First-principles data

When MnHfSi₂Se₆ [#146] (temperature: 300) is calculated with Boltzmann equation in r2SCAN+rVV10 (remark: without scattering by spins), the mean lattice thermal conductivity at 300 K by the Boltzmann equation in r2SCAN is 3.02 W/(m K), the lattice thermal conductivity in r2SCAN with dispersion forces at 300 K in the worst direction is 1.16 W/(m K) and the ratio of the best direction's lattice thermal conductivity to the worst's at 300 K by the Boltzmann equation in r2SCAN is 3.40.

When Cu4ZnTa3O12 [R3] is calculated with r2SCAN+U, the volume is 10.9 Å³/atom.